First-principles data

r2SCAN meta-GGA predicts that CaMgSi₂O₆ diopside(010) (top layer a half layer of O, then Ca) has an offset of occupied surface levels above the VB edge of 0.63 eV, a surface LUMO depth below the bulk conduction band minimum of 0.41 eV and an isotropic part of the surface stress tensor (positive for tension) of 1.0 N/m.

r2SCAN meta-GGA gives the (001) surface of Ag3Rh(PO4)2 [C2/m] (ending in half a plane of Ag over O) an offset of occupied surface levels above the VB edge of 0.13 eV and an isotropic part of the surface stress tensor (positive for tension) of 0.9 N/m.

r2SCAN+rVV10 gives monoclinic SbPO₄(101) [#11] (top layer O, then O and P) an offset of occupied surface levels above the VB edge of 0.65 eV, a surface LUMO depth below the bulk conduction band minimum of 0.89 eV and an isotropic part of the surface stress tensor (positive for tension) of -0.4 N/m.

r2SCAN meta-GGA predicts that orthorhombic CaGe₂O₅(010) [#55] (top layer a half layer of Ge₂O₂, then O) has an offset of occupied surface levels above the VB edge of 0.90 eV and an isotropic part of the surface stress tensor (positive for tension) of 0.1 N/m.

r2SCAN+U predicts that the (10-1) surface of Ca2MnWO6 [P21/c] (ending in O over O, O and Ca) has an offset of occupied surface levels above the VB edge of 0.24 eV and an isotropic part of the surface stress tensor (positive for tension) of 0.5 N/m.

r2SCAN meta-GGA gives the (010) surface of CaSn2O5 [P-1] (ending in O over O and Ca) an offset of occupied surface levels above the VB edge of 1.23 eV and an isotropic part of the surface stress tensor (positive for tension) of -0.4 N/m.

r2SCAN meta-GGA gives orthorhombic BaLaCuS₃(100) [#62] (top layer S, then S (out of LaS), La (out of LaS) and Cu) an offset of occupied surface levels above the VB edge of 0.69 eV and an isotropic part of the surface stress tensor (positive for tension) of 0.1 N/m.

r2SCAN meta-GGA predicts that the (101) surface plane of monoclinic Zn₂MoO₄(SeO₃) [#4] (top layer O, then O, Se (out of MoOSe), MoO (out of MoOSe), 2 O, ZnO₂ and Zn) has an offset of occupied surface levels above the VB edge of 0.57 eV and an isotropic part of the surface stress tensor (positive for tension) of 0.2 N/m.

r2SCAN meta-GGA predicts that scheelite-type HfSiO₄(101) (top layer HfO, then O) has an offset of occupied surface levels above the VB edge of 0.45 eV, a surface LUMO depth below the bulk conduction band minimum of 0.64 eV and an isotropic part of the surface stress tensor (positive for tension) of 1.1 N/m.

r2SCAN meta-GGA predicts that orthorhombic V₂O₅(110) [#43] (top layer O, then O and V) has an offset of occupied surface levels above the VB edge of 1.46 eV, a surface LUMO depth below the bulk conduction band minimum of 0.53 eV and an isotropic part of the surface stress tensor (positive for tension) of 1.0 N/m.

r2SCAN meta-GGA predicts that rhombohedral NaInO₂(101̄4) [#166] (top layer O, then NaIn) has an offset of occupied surface levels above the VB edge of 0.23 eV and an isotropic part of the surface stress tensor (positive for tension) of 2.0 N/m.

r2SCAN meta-GGA gives the (101) surface plane of zircon (ZrSiO₄) (top layer Zr, then 2 O) an offset of occupied surface levels above the VB edge of 0.70 eV, a surface LUMO depth below the bulk conduction band minimum of 0.20 eV and an isotropic part of the surface stress tensor (positive for tension) of 0.0 N/m.